the decomposition of surface-bound CHC to surface-bound C2 and hydrogen adatom on Mo(111) was studied in RPBE//rev-vdW-DF2 (remark: not checked against measurements), where its ΔE$_{rxn}$ (species adsorbed separately) equals -0.32 eV.

the reaction CH3C(CH3)N* → CH3C(CH2)N* + H* on Al-terminated Al3Ta(110) was studied in optB88-vdW//rev-vdW-DF2 (remark: not checked against measurements), where its ΔE$_{rxn}$ (species adsorbed separately) equals 0.60 eV.

Within optB88-vdW//r2SCAN+rVV10, the reaction OH* + AcOH → OAc* + H2O (AcOH = acetic acid) on monoclinic ZrO$_2$($\bar{1}$11), hydroxylated (4.5 bridging OH per nm²) (1.33 nm² cell) (remark: not checked against measurements; the product isn't quite the equation's) is found to have a ΔE$_{rxn}$ (separated reactants → adsorbed products) of -1.59 eV and a reaction energy to the fully separated products, referenced to the separated reactants of -1.07 eV.

the decomposition of surface-bound CCHCHCCHC(C)O to surface-bound CCHCHCCHCC and oxygen adatom on Rh(211) was studied in r2SCAN+rVV10//rev-vdW-DF2 (remark: not checked against measurements; the slab's lower magnetic state isn't used), where its ΔE$_{rxn}$ (species adsorbed separately) equals -0.22 eV.

Within RPBE//rev-vdW-DF2, the reaction Ru(CH$_3$)* + H* → Ru* + CH$_4$* on Ru(0001) (remark: this method puts whole depositions too far uphill) is found to have a ΔE$_{rxn}$ (species adsorbed separately) of 0.26 eV.

dissociation of adsorbed SiClI into SiI* and Cl* on Si-terminated NbSi$_2$(10$\bar{1}$2) was studied in r2SCAN+rVV10//rev-vdW-DF2 (remark: not checked against measurements; a pose with a barely broken bond is lower), where its ΔE$_{rxn}$ (species adsorbed separately) equals -0.95 eV.

The reaction PH2* + H* → PH* + H2(g) (elimination from an adsorbed fragment; the group's H leaves with the other site's H, and its P atom bonds to that site) at neighbouring atoms of two dimers in one row (Si-PH2 and Si-H) on otherwise H-covered Si(001)-2×1 (2.36 nm² cell) was studied in HSE06-D3(BJ)//r2SCAN+rVV10 with a ωB97M-V cluster correction (remark: not checked against measurements), where its ΔE$_{rxn}$ (separated products) equals 1.74 eV, its ΔE(ads. products), pre-desorption reaction energy equals 1.67 eV and its ΔE$_{des}$ of the gaseous product equals 0.07 eV.

the surface reaction WOF$_4$* + SiH$_3$* ⟶ WOF$_3$* + SiH$_3$F* on the Si-terminated tetragonal WSi$_2$(112) slab was studied in optB88-vdW//rev-vdW-DF2 (remark: this method puts whole depositions too far uphill), where its ΔE$_{rxn}$ (species adsorbed separately) equals -1.13 eV.

The reaction Si-O + HCl → Si-Cl + H-O of one molecule with one Si-O bond in amorphous Si$_2$N$_2$O network (at one 1.63 Å bond picked as typical, with the attacked Si bonded to 2 O and 2 N, and the leaving O to 2 Si at an angle of 135° to the bond) was studied in PBE0-D3(BJ) on r2SCAN+rVV10 geometries (remark: the same calculation in r2SCAN+rVV10 missed its lab check on reaction energies; a learned potential made the glass; the molecule splits at another bond first), where its reaction energy ΔE referenced to the isolated molecule and the bare glass, negative if favorable equals 1.40 eV.

the surface reaction Al(C$_2$H$_5$)* + H* = Al* + C$_2$H$_6$* on the Al/Rh-terminated (110) facet of RhAl was studied in optB88-vdW//rev-vdW-DF2 (remark: this method puts whole depositions too far uphill), where its ΔE$_{rxn}$ (species adsorbed separately) equals 0.52 eV.

Within optB88-vdW//rev-vdW-DF2, CH$_3$C(C)NCHCHN(a) → CH$_3$CC(a) + NCHCHN(a), NiAl(110), Al/Ni termination (remark: not checked against measurements) is found to have a ΔE$_{rxn}$ (species adsorbed separately) of -0.04 eV.

Within r2SCAN+rVV10//rev-vdW-DF2, the reaction CH2C(O)O* → CH2CO* + O* on Cu(111) (remark: not checked against measurements) is found to have a ΔE$_{rxn}$ (species adsorbed separately) of 1.24 eV.